Simulation summary

compound, space group, case, functional, electronic density of states near the Fermi level (within about 0.2 eV) [states/eV per atom]
ScTe (scandium telluride), "P6_3/mmc, No. 194", -, WC, 0.552
C15 NbCr2, -, at 1.5 GPa, r2SCAN, 1.012